Simulation summary

Crystal & Case & Theory & Remark & Ga 2p3/2 binding energy (referenced to the vacuum level of the adsorbate-free surface, calibrated to one measured line) [eV] \\
\hline
clean GaAs(110) & surface Ga atom (bonded to 3 As, and to O of the adsorbate; 0.5 Å below the adsorbate-free surface's top heavy atom; one of 2 alike) beside intact adsorbed O2, coverage 0.74 × 10¹⁴ cm⁻² & r2SCAN ΔSCF on r2SCAN+rVV10 geometries & its lab check passed, but had no case like this; its calibration, in a metal, may not carry over; a bond of the surface opens & 1122.08 \\
clean In₀.₅Ga₀.₅As(110) & surface Ga atom (bonded to 3 As, and to O of the adsorbate; 0.6 Å below the adsorbate-free surface's top heavy atom) beside intact adsorbed HCOOH, coverage 0.69 × 10¹⁴ cm⁻² & PBEsol ΔSCF on r2SCAN+rVV10 geometries & its lab check passed, but had no case like this; the alloy is an ordered stand-in; its calibration, in a metal, may not carry over & 1121.77 \\
GaN(0001), with OH on three in four of the top Ga atoms and H2O on the rest & surface Ga atom (bonded to 3 N, and to Cl of the adsorbate; 1.9 Å below the adsorbate-free surface's top heavy atom) beside reacted SiMe3Cl (split into C3H10OSi (with OH from the slab, with no bond to the surface) and Cl (on Ga)), coverage 0.95 per nm² & PBEsol ΔSCF on r2SCAN+rVV10 geometries & its lab check passed, but had no case like this; the slab has an unscreened polarization field; the surface is metastable, as it has a lower form; the slab's own field lowers the top's lines by roughly 0.2 eV against the substrate's; its calibration, in a metal, may not carry over; other products may be lower & 1122.13 \\
bare β-Ga2O3(010) & surface Ga atom (bonded to 3 O, and to C of the adsorbate; 0.1 Å above the adsorbate-free surface's top heavy atom) beside reacted AlMe2Cl (split into CH3AlCl (on Ga and O) and CH3 (on Ga)), coverage 0.73 per nm² & PBEsol ΔSCF on r2SCAN+rVV10 geometries & its lab check passed, but had no case like this; the surface is metastable, as it has a lower form; its calibration, in a metal, may not carry over; other products may be lower & 1122.71 \\